Relaxed structures from a DFT study of Cr on Si's site at the Si core of the basal 90° Shockley partial in SiC (P63mc)

They can include metastable forms and reference structures, such as a clean host or a free molecule. Learned potentials proposed many of the starting structures, and made any amorphous part.

The defect in the dipole's cell (C448CrSi447, net moment 2 μB), relaxed in r2SCAN:
896
Lattice="19.5304 -20.1947 -1.4829 17.7455 20.1947 1.5496 0 0 12.3107" pbc="T T T"
C 7.012 -2.979 -0.084
Si 5.333 -2.253 -0.102
C 19.103 -17.97 -0.028
Si 20.901 -17.345 -0.031
C 20.983 -15.451 -0.008
C 15.689 -15.424 -0.006
Si 17.462 -14.801 -0.003
Si 22.776 -14.827 -0.002
C 17.499 -12.908 0.016
C 22.815 -12.921 0.023
Si 15.736 -12.277 0.018
Si 21.041 -12.286 0.022
Si 26.389 -12.314 0.046
C 10.429 -10.416 0.026
C 15.736 -10.397 0.035
C 21.052 -10.39 0.04
Si 13.963 -9.78 0.035
Si 19.272 -9.76 0.041
Si 24.62 -9.747 0.048
C 8.648 -7.951 0.006
Si 10.421 -7.357 0.038
C 31.814 -5.32 0.029
Si 6.935 -4.852 -0.032
Si 28.186 -4.579 0.041
C 33.735 -2.811 0
C 28.183 -2.591 0.02
Si 31.967 -2.149 -0.01
C 26.399 -10.396 0.051
C 13.941 -7.901 0.052
C 19.251 -7.863 0.059
C 24.617 -7.829 0.062
C 29.973 -7.825 0.052
Si 15.696 -7.259 0.06
Si 21.023 -7.23 0.064
Si 26.401 -7.177 0.063
C 10.413 -5.508 0.062
C 15.645 -5.375 0.084
C 20.97 -5.338 0.082
C 26.388 -5.253 0.075
Si 12.139 -4.819 0.084
Si 17.393 -4.728 0.087
Si 22.739 -4.692 0.088
C 12.084 -2.934 0.131
C 17.278 -2.835 0.109
C 22.625 -2.798 0.113
Si 15.482 -2.219 0.121
Si 20.796 -2.187 0.11
Si 26.249 -2.075 0.113
C 15.256 -0.334 0.149
C 20.582 -0.303 0.128
Si 18.773 0.323 0.122
Si 10.321 -2.408 0.156
C 25.925 -0.199 0.23
Si 13.428 0.278 0.196
Si 24.079 0.385 0.158
C 9.898 -0.574 0.452
C 8.31 -0.558 1.101
C 4.437 -2.875 1.449
Si 7.891 -2.391 1.442
C 2.931 -0.318 1.415
Si 4.759 0.293 1.367
C 4.938 2.184 1.431
Si 6.778 2.768 1.439
Si 18.246 -17.332 1.514
C 23.657 -15.471 1.533
C 18.329 -15.441 1.532
Si 14.833 -14.776 1.536
Si 20.11 -14.812 1.535
Si 7.767 -7.35 1.538
C 7.78 -5.494 1.522
C 31.014 -2.774 1.543
Si 2.713 -2.213 1.453
Si 34.67 -2.185 1.533
Si 29.23 -2.068 1.547
C 34.881 -0.291 1.502
C 29.691 -0.249 1.465
Si 36.684 0.333 1.508
Si 31.434 0.389 1.464
C 31.588 2.276 1.518
Si 33.36 2.883 1.524
Si 28.168 3.017 1.536
C 6.82 4.676 1.494
Si 29.948 5.45 1.547
Si 10.43 10.438 1.544
C 15.8 12.31 1.532
C 21.1 12.284 1.535
Si 17.585 12.932 1.529
Si 22.872 12.887 1.535
Si 12.243 12.973 1.529
C 17.645 14.825 1.508
C 22.909 14.764 1.512
Si 14.1 15.485 1.507
Si 19.435 15.452 1.503
C 19.555 17.35 1.472
Si 17.811 17.996 1.475
C 14.857 -12.894 1.554
C 20.151 -12.913 1.557
C 25.488 -12.945 1.577
Si 13.091 -12.272 1.555
Si 18.383 -12.283 1.558
Si 23.712 -12.295 1.567
C 13.088 -10.406 1.57
C 18.389 -10.394 1.576
C 23.726 -10.389 1.583
Si 11.313 -9.807 1.568
Si 16.613 -9.765 1.578
Si 21.943 -9.754 1.583
Si 27.292 -9.747 1.593
C 11.302 -7.945 1.578
C 16.589 -7.875 1.596
C 21.93 -7.849 1.599
C 27.297 -7.819 1.599
Si 13.054 -7.298 1.593
Si 18.352 -7.243 1.601
Si 23.709 -7.208 1.603
Si 29.081 -7.173 1.59
C 13.02 -5.424 1.619
C 18.296 -5.355 1.622
C 23.669 -5.307 1.62
C 29.097 -5.238 1.581
Si 9.543 -4.917 1.602
Si 14.753 -4.752 1.627
Si 20.055 -4.714 1.625
Si 30.932 -4.668 1.569
Si 25.45 -4.642 1.622
C 19.936 -2.821 1.645
C 25.365 -2.737 1.649
Si 18.127 -2.202 1.649
C 10.51 2.085 1.648
C 15.939 2.202 1.646
C 21.255 2.23 1.635
C 26.428 2.4 1.633
Si 12.304 2.769 1.646
Si 17.702 2.837 1.634
Si 22.992 2.878 1.634
C 12.237 4.672 1.603
C 17.615 4.726 1.607
C 22.923 4.762 1.604
C 28.178 4.87 1.553
Si 8.627 5.287 1.561
Si 14.021 5.331 1.601
Si 19.38 5.366 1.602
Si 24.666 5.431 1.592
C 8.636 7.219 1.555
C 13.992 7.239 1.578
C 19.339 7.258 1.58
C 24.644 7.301 1.576
C 29.954 7.32 1.565
Si 12.204 7.864 1.569
Si 17.559 7.88 1.577
Si 22.87 7.895 1.577
Si 28.18 7.921 1.566
C 12.207 9.778 1.551
C 17.551 9.771 1.557
C 22.857 9.767 1.562
Si 15.776 10.407 1.551
Si 21.089 10.397 1.555
Si 26.398 10.38 1.566
C 9.558 -3.087 1.667
C 14.652 -2.859 1.658
Si 12.868 -2.26 1.68
Si 23.498 -2.156 1.651
C 17.922 -0.316 1.662
C 23.255 -0.275 1.688
Si 16.108 0.309 1.677
Si 21.435 0.34 1.663
C 12.578 -0.378 1.762
Si 26.658 0.564 1.828
Si 10.706 0.185 1.892
Si 7.492 0.207 2.748
C 5.62 -0.36 2.877
Si 28.883 0.554 2.867
Si 20.901 -17.345 3.048
Si 6.935 -4.852 3.046
C 7.012 -2.979 2.994
Si 5.333 -2.253 2.976
C 32.257 -0.265 3.013
Si 2.073 0.321 2.964
Si 34.046 0.349 3.043
C 7.685 2.105 2.968
C 2.241 2.213 2.986
Si 4.055 2.826 2.979
Si 5.93 5.332 3.035
C 14.976 14.84 3.049
C 20.289 14.808 3.046
Si 22.07 15.423 3.042
Si 16.779 15.465 3.044
C 16.896 17.363 3.019
C 19.104 -17.97 3.051
C 20.984 -15.451 3.07
C 15.689 -15.424 3.071
Si 17.463 -14.801 3.075
Si 22.776 -14.827 3.076
C 17.499 -12.908 3.094
C 22.815 -12.921 3.101
Si 15.736 -12.276 3.096
Si 21.041 -12.286 3.1
Si 26.389 -12.315 3.123
C 10.429 -10.414 3.104
C 15.736 -10.396 3.113
C 21.052 -10.39 3.118
C 26.399 -10.396 3.129
Si 13.963 -9.779 3.113
Si 19.272 -9.76 3.119
Si 24.619 -9.748 3.126
C 8.648 -7.951 3.083
C 13.941 -7.9 3.13
C 19.251 -7.863 3.137
C 24.616 -7.83 3.139
C 29.974 -7.826 3.13
Si 10.421 -7.357 3.116
Si 15.696 -7.259 3.138
Si 21.023 -7.23 3.141
Si 26.4 -7.178 3.141
C 10.413 -5.508 3.14
C 31.816 -5.321 3.112
Si 28.182 -4.581 3.12
C 33.741 -2.814 3.08
C 28.175 -2.614 3.096
Si 31.976 -2.151 3.069
C 34.208 2.24 3.061
C 29.008 2.399 3.065
Si 9.545 2.692 3.139
Si 30.77 2.947 3.062
C 9.528 4.626 3.118
C 14.936 4.71 3.146
C 20.276 4.738 3.144
C 25.545 4.836 3.134
C 30.812 4.818 3.083
Si 11.32 5.296 3.132
Si 16.71 5.353 3.141
Si 22.031 5.383 3.139
Si 27.301 5.469 3.097
C 11.311 7.22 3.11
C 16.671 7.252 3.118
C 21.996 7.268 3.119
C 27.294 7.329 3.104
Si 9.531 7.865 3.095
Si 14.885 7.873 3.113
Si 20.22 7.884 3.116
Si 25.52 7.914 3.112
C 9.537 9.788 3.083
C 14.882 9.772 3.093
C 20.207 9.768 3.097
C 25.511 9.774 3.106
Si 13.105 10.416 3.087
Si 18.438 10.404 3.092
Si 23.738 10.387 3.098
C 13.127 12.328 3.071
C 18.458 12.3 3.071
C 23.739 12.26 3.08
Si 14.92 12.944 3.068
Si 20.234 12.919 3.069
C 15.645 -5.375 3.161
C 20.97 -5.338 3.159
C 26.385 -5.257 3.152
Si 12.139 -4.819 3.162
Si 17.393 -4.728 3.165
Si 22.74 -4.692 3.164
C 12.084 -2.934 3.209
C 17.278 -2.835 3.186
C 22.626 -2.797 3.185
Si 10.321 -2.408 3.234
Si 15.482 -2.219 3.199
Si 20.797 -2.187 3.184
Si 26.242 -2.078 3.195
C 15.256 -0.334 3.225
C 20.587 -0.303 3.197
Si 18.775 0.323 3.195
Si 24.072 0.375 3.246
C 13.246 2.171 3.197
C 18.607 2.215 3.175
C 23.87 2.262 3.179
Si 15.02 2.818 3.18
Si 20.359 2.852 3.17
Si 25.571 2.976 3.17
C 25.89 -0.214 3.337
Si 13.428 0.278 3.273
C 9.898 -0.574 3.53
C 8.31 -0.558 4.179
C 29.623 -0.194 4.444
Si 4.759 0.293 4.445
C 4.437 -2.875 4.527
Si 7.891 -2.391 4.52
Si 2.713 -2.213 4.531
C 2.931 -0.318 4.494
Si 31.418 0.386 4.533
C 4.938 2.184 4.509
Si 6.778 2.768 4.517
C 19.555 17.349 4.55
C 18.007 19.892 4.529
Si 18.244 -17.333 4.592
C 23.657 -15.471 4.611
C 18.328 -15.441 4.61
Si 14.832 -14.776 4.613
Si 20.11 -14.812 4.613
C 14.857 -12.894 4.632
C 20.151 -12.913 4.634
Si 13.091 -12.272 4.634
Si 18.383 -12.283 4.636
Si 23.712 -12.295 4.645
C 13.088 -10.406 4.648
Si 11.313 -9.807 4.646
Si 7.767 -7.35 4.616
C 7.78 -5.494 4.599
Si 30.926 -4.661 4.646
C 31.001 -2.76 4.619
Si 34.672 -2.185 4.613
Si 29.211 -2.052 4.599
C 34.885 -0.292 4.586
Si 36.686 0.333 4.589
C 31.587 2.275 4.593
Si 33.361 2.882 4.601
Si 28.166 3.026 4.618
C 6.82 4.676 4.572
C 28.178 4.872 4.627
Si 8.627 5.287 4.639
Si 29.948 5.453 4.625
C 8.636 7.219 4.633
C 29.954 7.321 4.642
Si 12.204 7.864 4.647
Si 28.179 7.923 4.644
C 12.207 9.778 4.629
C 17.551 9.771 4.634
C 22.856 9.768 4.639
Si 10.43 10.438 4.622
Si 15.776 10.407 4.629
Si 21.089 10.398 4.633
Si 26.397 10.381 4.644
C 15.8 12.309 4.61
C 21.1 12.284 4.612
Si 17.585 12.932 4.607
Si 22.871 12.888 4.613
Si 12.244 12.972 4.609
C 17.645 14.824 4.586
C 22.909 14.764 4.59
Si 14.102 15.484 4.586
Si 19.435 15.452 4.58
Si 17.811 17.996 4.553
C 25.488 -12.945 4.655
C 18.388 -10.394 4.654
C 23.725 -10.389 4.66
Si 16.613 -9.765 4.656
Si 21.942 -9.755 4.66
Si 27.291 -9.748 4.671
C 11.302 -7.945 4.656
C 16.589 -7.875 4.674
C 21.928 -7.85 4.677
C 27.296 -7.819 4.677
Si 13.054 -7.298 4.671
Si 18.352 -7.243 4.679
Si 23.707 -7.209 4.681
Si 29.081 -7.172 4.669
C 13.02 -5.424 4.697
C 18.296 -5.355 4.699
C 23.666 -5.31 4.697
C 29.094 -5.239 4.659
Si 9.543 -4.917 4.68
Si 14.753 -4.752 4.705
Si 20.054 -4.714 4.702
Si 25.447 -4.645 4.699
C 9.558 -3.087 4.744
C 14.653 -2.859 4.736
C 19.936 -2.82 4.72
C 25.354 -2.744 4.727
Si 18.127 -2.201 4.725
Si 23.491 -2.157 4.729
C 17.922 -0.316 4.736
Si 21.424 0.34 4.739
C 10.511 2.085 4.726
C 15.939 2.202 4.723
C 21.249 2.23 4.713
C 26.43 2.393 4.71
Si 12.304 2.769 4.724
Si 17.701 2.837 4.711
Si 22.986 2.878 4.711
C 12.237 4.672 4.681
C 17.615 4.726 4.684
C 22.92 4.762 4.681
Si 14.021 5.331 4.679
Si 19.379 5.366 4.679
Si 24.662 5.435 4.67
C 13.992 7.239 4.655
C 19.339 7.258 4.658
C 24.642 7.304 4.654
Si 17.559 7.88 4.654
Si 22.868 7.896 4.654
Si 12.868 -2.26 4.758
C 12.578 -0.377 4.84
C 23.229 -0.278 4.766
Si 16.108 0.309 4.753
Si 26.632 0.55 4.947
Si 10.706 0.185 4.969
Si 7.493 0.207 5.826
Si 28.825 0.556 5.929
C 5.62 -0.36 5.955
Si 2.073 0.321 6.043
C 7.685 2.105 6.046
C 19.101 -17.97 6.129
Si 20.9 -17.346 6.125
C 20.983 -15.451 6.148
C 15.688 -15.425 6.149
Si 6.935 -4.852 6.123
C 7.012 -2.979 6.072
Si 5.333 -2.253 6.053
Si 31.967 -2.15 6.147
C 32.236 -0.263 6.086
Si 34.035 0.349 6.118
C 2.241 2.213 6.064
C 34.205 2.239 6.138
C 29.007 2.401 6.135
Si 4.055 2.826 6.057
Si 30.766 2.945 6.138
Si 5.93 5.332 6.113
C 18.457 12.3 6.149
Si 14.921 12.944 6.146
Si 20.234 12.919 6.147
C 14.977 14.84 6.128
C 20.289 14.808 6.124
Si 22.07 15.423 6.12
Si 16.78 15.465 6.122
C 16.897 17.363 6.098
Si 17.461 -14.802 6.152
Si 22.776 -14.827 6.153
C 17.499 -12.908 6.172
C 22.814 -12.921 6.179
Si 15.735 -12.277 6.174
Si 21.041 -12.287 6.177
Si 26.389 -12.315 6.201
C 10.428 -10.416 6.182
C 15.736 -10.397 6.191
C 21.052 -10.391 6.195
C 26.399 -10.396 6.206
Si 13.963 -9.78 6.191
Si 19.272 -9.76 6.197
Si 24.619 -9.748 6.203
C 8.648 -7.951 6.161
C 13.941 -7.901 6.208
C 19.25 -7.863 6.215
C 24.615 -7.831 6.217
C 29.973 -7.826 6.208
Si 10.421 -7.357 6.194
Si 15.697 -7.259 6.216
Si 21.022 -7.231 6.219
Si 26.399 -7.178 6.218
C 10.413 -5.508 6.218
C 15.645 -5.375 6.239
C 20.968 -5.339 6.237
C 26.383 -5.257 6.229
C 31.813 -5.317 6.188
Si 12.139 -4.819 6.24
Si 17.393 -4.727 6.242
Si 22.737 -4.693 6.241
Si 28.179 -4.576 6.194
C 33.736 -2.812 6.157
C 28.167 -2.603 6.165
Si 9.545 2.692 6.217
Si 20.354 2.852 6.247
Si 25.564 2.975 6.242
C 9.528 4.626 6.196
C 14.936 4.71 6.224
C 20.275 4.738 6.222
C 25.543 4.836 6.209
C 30.812 4.818 6.159
Si 11.321 5.296 6.21
Si 16.71 5.353 6.219
Si 22.029 5.384 6.216
Si 27.299 5.469 6.175
C 11.311 7.22 6.188
C 16.672 7.252 6.196
C 21.995 7.269 6.196
C 27.294 7.329 6.182
Si 9.531 7.865 6.172
Si 14.885 7.872 6.191
Si 20.219 7.884 6.194
Si 25.519 7.915 6.19
C 9.537 9.788 6.161
C 14.883 9.772 6.171
C 20.207 9.768 6.175
C 25.511 9.775 6.184
Si 13.105 10.416 6.166
Si 18.438 10.404 6.17
Si 23.738 10.387 6.176
C 13.127 12.327 6.15
C 23.739 12.26 6.157
C 12.085 -2.934 6.287
C 17.279 -2.834 6.264
C 22.62 -2.799 6.262
Si 10.321 -2.408 6.312
Si 15.483 -2.219 6.276
Si 20.793 -2.186 6.261
Si 26.221 -2.077 6.272
C 15.257 -0.334 6.303
C 20.574 -0.303 6.273
Si 18.769 0.323 6.272
Si 24.037 0.37 6.325
C 13.246 2.171 6.275
C 18.604 2.215 6.253
C 23.862 2.262 6.255
Si 15.02 2.818 6.258
C 25.822 -0.224 6.418
Si 13.429 0.278 6.351
C 9.898 -0.574 6.608
C 8.31 -0.558 7.256
C 29.607 -0.192 7.494
Si 4.759 0.293 7.523
C 4.438 -2.875 7.605
Si 7.891 -2.391 7.597
Si 2.714 -2.213 7.609
C 2.932 -0.318 7.572
Si 31.399 0.386 7.61
C 4.938 2.184 7.587
Si 6.778 2.768 7.594
C 6.82 4.676 7.65
C 19.555 17.35 7.628
Si 17.811 17.996 7.632
C 18.007 19.892 7.61
Si 18.241 -17.334 7.67
C 23.657 -15.471 7.688
C 18.327 -15.442 7.688
Si 14.83 -14.779 7.691
Si 20.109 -14.813 7.691
C 14.856 -12.895 7.709
C 20.151 -12.913 7.712
C 25.488 -12.945 7.732
Si 13.09 -12.274 7.712
Si 18.382 -12.283 7.714
Si 23.712 -12.295 7.723
C 13.088 -10.407 7.726
C 18.388 -10.394 7.732
C 23.725 -10.389 7.738
Si 11.313 -9.807 7.723
Si 16.613 -9.765 7.733
Si 21.942 -9.755 7.738
Si 27.291 -9.747 7.749
C 11.302 -7.945 7.733
Si 7.767 -7.35 7.694
Si 13.054 -7.298 7.749
Si 29.08 -7.171 7.745
C 7.78 -5.494 7.677
C 29.092 -5.237 7.734
Si 30.923 -4.659 7.724
C 30.995 -2.758 7.697
Si 34.667 -2.184 7.691
Si 29.203 -2.047 7.668
C 34.873 -0.291 7.663
Si 36.68 0.333 7.667
C 31.583 2.274 7.669
Si 33.357 2.881 7.679
Si 28.162 3.022 7.69
C 28.176 4.87 7.703
Si 8.627 5.287 7.716
Si 24.661 5.436 7.746
Si 29.946 5.45 7.703
C 8.636 7.219 7.71
C 13.992 7.239 7.733
C 19.339 7.258 7.736
C 24.642 7.304 7.731
C 29.953 7.32 7.719
Si 12.204 7.864 7.725
Si 17.559 7.88 7.732
Si 22.868 7.896 7.732
Si 28.179 7.92 7.723
C 12.207 9.777 7.707
C 17.551 9.771 7.712
C 22.856 9.768 7.717
Si 10.43 10.438 7.7
Si 15.777 10.407 7.707
Si 21.089 10.398 7.711
Si 26.397 10.38 7.722
C 15.8 12.31 7.688
C 21.1 12.284 7.69
Si 17.585 12.932 7.685
Si 22.872 12.888 7.691
Si 12.242 12.974 7.686
C 17.645 14.825 7.665
C 22.909 14.764 7.668
Si 14.1 15.485 7.663
Si 19.435 15.452 7.658
C 16.589 -7.875 7.752
C 21.927 -7.851 7.755
C 27.296 -7.819 7.754
Si 18.352 -7.243 7.757
Si 23.706 -7.21 7.758
C 13.02 -5.424 7.775
C 18.296 -5.354 7.777
C 23.663 -5.311 7.775
Si 9.543 -4.918 7.758
Si 14.753 -4.752 7.783
Si 20.055 -4.713 7.781
Si 25.443 -4.649 7.776
C 9.558 -3.087 7.822
C 14.653 -2.859 7.814
C 19.936 -2.819 7.801
C 25.343 -2.752 7.803
Si 12.869 -2.26 7.835
Si 18.127 -2.201 7.804
Si 23.48 -2.157 7.806
C 17.923 -0.315 7.816
C 23.194 -0.28 7.842
Si 16.108 0.309 7.833
Si 21.406 0.339 7.817
C 10.511 2.085 7.804
C 15.938 2.202 7.801
C 21.243 2.231 7.789
C 26.422 2.393 7.778
Si 12.305 2.769 7.801
Si 17.701 2.837 7.789
Si 22.98 2.88 7.786
C 12.237 4.672 7.758
C 17.615 4.726 7.762
C 22.918 4.764 7.758
Si 14.021 5.331 7.757
Si 19.379 5.366 7.757
C 12.579 -0.377 7.917
Si 10.706 0.185 8.047
Si 26.601 0.542 7.99
Si 7.493 0.207 8.904
C 5.62 -0.36 9.033
Si 28.794 0.545 8.997
C 7.012 -2.979 9.149
Si 5.334 -2.253 9.131
Si 2.072 0.321 9.119
C 7.686 2.105 9.124
C 2.24 2.213 9.142
Si 4.055 2.826 9.134
C 19.101 -17.97 9.206
Si 20.9 -17.346 9.203
C 20.983 -15.451 9.226
C 15.687 -15.425 9.227
Si 17.46 -14.802 9.23
Si 22.776 -14.827 9.231
C 17.499 -12.908 9.249
C 8.648 -7.952 9.239
Si 6.935 -4.852 9.201
C 33.731 -2.809 9.234
C 28.156 -2.608 9.235
Si 31.96 -2.145 9.226
C 32.216 -0.258 9.171
Si 34.023 0.35 9.199
C 34.2 2.24 9.217
C 29.001 2.39 9.205
Si 30.758 2.94 9.213
C 30.809 4.814 9.236
Si 5.93 5.332 9.19
Si 9.531 7.865 9.25
C 9.537 9.788 9.239
C 14.882 9.772 9.249
Si 13.105 10.416 9.243
Si 18.438 10.404 9.248
C 13.127 12.329 9.227
C 18.458 12.3 9.227
C 23.74 12.259 9.235
Si 14.92 12.945 9.224
Si 20.234 12.919 9.225
C 14.976 14.841 9.205
C 20.29 14.808 9.202
Si 22.071 15.422 9.198
Si 16.778 15.466 9.2
C 16.894 17.364 9.176
C 22.814 -12.921 9.256
Si 15.735 -12.278 9.251
Si 21.041 -12.287 9.255
Si 26.389 -12.315 9.279
C 10.429 -10.417 9.259
C 15.736 -10.397 9.268
C 21.052 -10.391 9.273
C 26.399 -10.396 9.284
Si 13.963 -9.78 9.269
Si 19.272 -9.76 9.274
Si 24.619 -9.748 9.281
C 13.942 -7.901 9.285
C 19.251 -7.863 9.293
C 24.615 -7.831 9.294
C 29.973 -7.825 9.285
Si 10.421 -7.357 9.272
Si 15.696 -7.259 9.294
Si 21.022 -7.23 9.297
Si 26.398 -7.179 9.296
C 10.413 -5.508 9.295
C 15.645 -5.375 9.317
C 20.969 -5.338 9.316
C 26.381 -5.258 9.307
C 31.812 -5.317 9.265
Si 12.139 -4.819 9.317
Si 17.393 -4.727 9.32
Si 22.738 -4.692 9.321
Si 28.174 -4.578 9.268
C 17.279 -2.834 9.342
C 22.622 -2.797 9.346
Si 20.794 -2.186 9.343
Si 26.212 -2.079 9.339
C 18.605 2.215 9.333
C 23.857 2.263 9.327
Si 9.545 2.692 9.294
Si 15.02 2.818 9.336
Si 20.356 2.852 9.326
Si 25.559 2.979 9.308
C 9.528 4.626 9.274
C 14.936 4.71 9.302
C 20.275 4.738 9.301
C 25.541 4.838 9.284
Si 11.321 5.296 9.288
Si 16.71 5.353 9.297
Si 22.03 5.383 9.295
Si 27.302 5.461 9.255
C 11.311 7.22 9.265
C 16.671 7.252 9.274
C 21.996 7.269 9.275
C 27.295 7.324 9.26
Si 14.885 7.873 9.269
Si 20.22 7.884 9.272
Si 25.52 7.912 9.268
C 20.207 9.768 9.253
C 25.511 9.773 9.261
Si 23.738 10.386 9.254
C 12.085 -2.934 9.364
Si 10.321 -2.408 9.389
Si 15.483 -2.219 9.354
C 15.257 -0.334 9.381
C 20.576 -0.302 9.361
Si 13.429 0.278 9.429
Si 18.77 0.323 9.355
Si 24.012 0.371 9.386
C 13.246 2.171 9.353
C 25.776 -0.233 9.452
C 9.898 -0.574 9.685
C 8.31 -0.558 10.334
C 29.583 -0.216 10.533
C 2.931 -0.318 10.648
Si 4.759 0.293 10.6
Si 18.242 -17.333 10.747
C 4.437 -2.875 10.682
Si 7.891 -2.391 10.675
Si 2.713 -2.213 10.686
Si 29.197 -2.059 10.734
C 34.877 -0.291 10.736
Si 36.681 0.333 10.742
Si 31.378 0.402 10.703
C 4.938 2.184 10.664
C 31.577 2.28 10.749
Si 6.778 2.768 10.672
C 6.82 4.676 10.728
C 17.645 14.825 10.742
C 22.909 14.764 10.745
Si 14.098 15.487 10.741
Si 19.435 15.452 10.736
C 19.554 17.35 10.705
Si 17.81 17.996 10.708
C 18.006 19.892 10.685
C 23.657 -15.471 10.766
C 18.327 -15.441 10.765
Si 14.829 -14.78 10.769
Si 20.109 -14.812 10.768
C 14.856 -12.896 10.787
C 20.151 -12.913 10.79
C 25.488 -12.945 10.81
Si 13.09 -12.274 10.788
Si 18.382 -12.283 10.791
Si 23.712 -12.295 10.801
C 13.088 -10.407 10.803
C 18.389 -10.394 10.809
C 23.725 -10.389 10.816
Si 11.313 -9.807 10.801
Si 16.613 -9.765 10.811
Si 21.942 -9.754 10.816
Si 27.291 -9.747 10.826
C 11.302 -7.945 10.811
C 16.589 -7.875 10.829
C 21.929 -7.85 10.832
C 27.296 -7.818 10.832
Si 7.767 -7.35 10.771
Si 13.054 -7.298 10.826
Si 18.352 -7.243 10.834
Si 23.707 -7.209 10.836
Si 29.08 -7.171 10.823
C 7.78 -5.494 10.755
C 29.092 -5.234 10.811
Si 9.543 -4.918 10.835
Si 30.924 -4.659 10.801
C 30.994 -2.758 10.774
Si 34.668 -2.185 10.766
C 26.417 2.395 10.841
Si 33.353 2.882 10.757
Si 28.167 2.986 10.775
C 12.237 4.672 10.836
C 17.615 4.726 10.84
C 22.921 4.762 10.837
C 28.178 4.852 10.783
Si 8.627 5.287 10.794
Si 14.021 5.331 10.834
Si 19.379 5.366 10.836
Si 24.665 5.432 10.825
Si 29.944 5.442 10.782
C 8.636 7.219 10.788
C 13.992 7.239 10.811
C 19.339 7.258 10.814
C 24.643 7.302 10.81
C 29.953 7.315 10.797
Si 12.204 7.864 10.802
Si 17.559 7.88 10.81
Si 22.869 7.895 10.81
Si 28.18 7.919 10.8
C 12.206 9.778 10.784
C 17.551 9.771 10.79
C 22.856 9.767 10.795
Si 10.43 10.438 10.777
Si 15.777 10.408 10.784
Si 21.089 10.397 10.789
Si 26.398 10.38 10.799
C 15.8 12.31 10.765
C 21.1 12.284 10.768
Si 17.585 12.932 10.762
Si 22.872 12.887 10.769
Si 12.242 12.975 10.763
C 13.02 -5.424 10.852
C 18.296 -5.355 10.855
C 23.667 -5.308 10.854
Si 14.753 -4.752 10.86
Si 20.055 -4.713 10.859
Si 25.447 -4.644 10.856
C 9.558 -3.087 10.9
C 14.653 -2.859 10.891
C 19.936 -2.82 10.88
C 25.357 -2.742 10.889
Si 12.868 -2.26 10.913
Si 18.127 -2.201 10.883
Si 23.489 -2.154 10.888
C 17.922 -0.316 10.897
C 23.224 -0.276 10.935
Si 16.108 0.309 10.911
Si 21.42 0.34 10.904
Si 26.585 0.542 10.949
C 10.511 2.085 10.881
C 15.939 2.202 10.88
C 21.249 2.23 10.87
Si 12.304 2.769 10.879
Si 17.701 2.837 10.868
Si 22.986 2.88 10.864
C 12.578 -0.377 10.995
Si 10.706 0.185 11.125
Si 7.492 0.207 11.981
C 5.62 -0.36 12.11
C 32.234 -0.262 12.236
Si 2.073 0.321 12.196
Cr 28.772 0.409 12.158
C 7.685 2.105 12.201
C 2.24 2.213 12.219
Si 4.055 2.826 12.212
Si 34.033 0.349 12.269
C 34.202 2.239 12.292
C 28.995 2.382 12.305
Si 30.749 2.93 12.297
C 30.81 4.811 12.317
Si 5.93 5.332 12.268
Si 27.305 5.462 12.328
C 11.311 7.22 12.343
C 27.296 7.324 12.337
Si 9.531 7.865 12.327
Si 14.885 7.873 12.346
Si 20.22 7.884 12.349
Si 25.521 7.912 12.345
C 9.537 9.788 12.316
C 14.882 9.772 12.326
C 20.208 9.768 12.331
C 25.512 9.773 12.339
Si 13.105 10.416 12.32
Si 18.438 10.404 12.325
Si 23.738 10.386 12.331
C 13.127 12.328 12.304
C 18.458 12.3 12.304
C 23.74 12.259 12.313
Si 14.92 12.945 12.3
Si 20.234 12.919 12.302
C 14.976 14.841 12.282
C 20.289 14.808 12.279
Si 22.071 15.422 12.275
Si 16.778 15.466 12.277
C 16.894 17.364 12.252
C 13.246 2.171 12.431
C 18.607 2.215 12.41
C 23.872 2.265 12.408
Si 9.545 2.692 12.372
Si 15.02 2.818 12.414
Si 20.359 2.852 12.404
Si 25.575 2.971 12.392
C 9.528 4.626 12.351
C 14.936 4.71 12.379
C 20.276 4.738 12.379
C 25.548 4.831 12.364
Si 11.32 5.296 12.365
Si 16.71 5.353 12.374
Si 22.031 5.383 12.373
C 16.671 7.252 12.352
C 21.996 7.268 12.352
C 18.006 19.892 13.761
